Simulation summary

Compound & Case & Method & Remark & Result \\
\hline
β-Ga2O3 (C2/m) with Ta on 8.33% of the Ga sites (3.2×10²¹ cm⁻³) & periodic array of neutral dopants, site beside 6 O, at the undoped r2SCAN lattice, site symmetry m, no spin-orbit coupling & LAK on r²SCAN geometries & not checked against measurements; dopant states pin the Fermi level, so the carrier count is an estimate & ΔE$_{VBM}$ (doped minus undoped, host cores aligned) -0.150 eV; band-unfolding weight of the VBM state 93 %; Ta contribution to the valence band maximum 0.2 %; energy of the minority-spin valence band edge relative to the majority-spin edge 0.007 eV; conduction-band shift ΔE$_{c}$ relative to the undoped crystal, aligned at the host cores 0.043 eV; unfolded spectral weight of the conduction band minimum 69 % \\
ZnSe (F-43m) with P replacing 3.12% of the Se atoms (6.9×10²⁰ cm⁻³) & non-SOC calculation, ordered array of neutral impurities, host at its undoped r2SCAN lattice constants & HSE06 on r²SCAN geometries & not checked against measurements & ΔE$_{VBM}$ (doped minus undoped, host cores aligned) 0.154 eV; band-unfolding weight of the VBM state 90 %; P contribution to the valence band maximum 9.3 %; conduction-band shift ΔE$_{c}$ relative to the undoped crystal, aligned at the host cores 0.078 eV; unfolded spectral weight of the conduction band minimum 99 %; P contribution to the conduction band minimum 1.5 % \\
substitutionally Mo-doped MgZnO$_{2}$ (Pmc21, 12.5% of Mg sites, 2.6×10²¹ cm⁻³) & ordered alloy, periodic array of neutral dopants, at the undoped r2SCAN lattice, site symmetry 1, no spin-orbit coupling & TASK on r²SCAN geometries & not checked against measurements; the host is distorted throughout the cell; another form is close in energy, and other methods may prefer it & ΔE$_{VBM}$ (doped minus undoped, host cores aligned) -0.082 eV; band-unfolding weight of the VBM state 72 %; Mo contribution to the valence band maximum 0.5 %; energy of the minority-spin valence band edge relative to the majority-spin edge 0.019 eV \\
Te-doped GaP (F-43m, 6.25% of P sites substituted, 1.5×10²¹ cm⁻³) & non-SOC calculation, ordered array of neutral impurities, host at its undoped r2SCAN lattice constants & LAK on r²SCAN geometries & not checked against measurements & ΔE$_{VBM}$ (doped minus undoped, host cores aligned) -0.048 eV; band-unfolding weight of the VBM state 98 %; Te contribution to the valence band maximum 7.2 %; conduction-band shift ΔE$_{c}$ relative to the undoped crystal, aligned at the host cores -0.145 eV; unfolded spectral weight of the conduction band minimum 84 %; Te contribution to the conduction band minimum 4.8 % \\
substitutionally Al-doped MgZnO$_{2}$ (Pmc21, 6.25% of Mg sites, 1.3×10²¹ cm⁻³) & ordered alloy phase, periodic dopants in the neutral charge state, undoped r2SCAN lattice vectors, spin-orbit effects omitted & TASK on r²SCAN geometries & not checked against measurements & ΔE$_{VBM}$ (doped minus undoped, host cores aligned) -0.046 eV; band-unfolding weight of the VBM state 94 %; Al contribution to the valence band maximum 0.1 %; conduction-band shift ΔE$_{c}$ relative to the undoped crystal, aligned at the host cores -0.169 eV; unfolded spectral weight of the conduction band minimum 99 %; Al contribution to the conduction band minimum 1.1 % \\
cubic SrTiO3 (Pm-3m) with Zr on 6.25% of the Ti sites (1.0×10²¹ cm⁻³) & periodic array of neutral dopants, at the undoped r2SCAN lattice, no spin-orbit coupling & r2SCAN & not checked against measurements; forms that distort the whole host were lower & ΔE$_{VBM}$ (doped minus undoped, host cores aligned) -0.026 eV; band-unfolding weight of the VBM state 100 %; Zr contribution to the valence band maximum 0.0 %; conduction-band shift ΔE$_{c}$ relative to the undoped crystal, aligned at the host cores 0.039 eV; unfolded spectral weight of the conduction band minimum 88 %; Zr contribution to the conduction band minimum 0.8 % \\
SiGe (F-43m) with Se on 3.12% of the Ge sites (7.3×10²⁰ cm⁻³) & ordered alloy, periodic array of neutral dopants, at the undoped r2SCAN lattice, no spin-orbit coupling & HSE06 on r²SCAN geometries & not checked against measurements; its carriers are neither clearly free nor bound & ΔE$_{VBM}$ (doped minus undoped, host cores aligned) -0.093 eV; band-unfolding weight of the VBM state 97 %; Se contribution to the valence band maximum 1.7 % \\
Mg-doped InAlP$_{2}$ (P-4m2, 3.12% of Al sites substituted, 3.4×10²⁰ cm⁻³) & ordered alloy phase, periodic dopants in the neutral charge state, undoped r2SCAN lattice vectors, spin-orbit effects omitted & r2SCAN & not checked against measurements & ΔE$_{VBM}$ (doped minus undoped, host cores aligned) 0.035 eV; band-unfolding weight of the VBM state 96 %; Mg contribution to the valence band maximum 0.2 %; conduction-band shift ΔE$_{c}$ relative to the undoped crystal, aligned at the host cores 0.023 eV; unfolded spectral weight of the conduction band minimum 99 %; Mg contribution to the conduction band minimum 0.1 % \\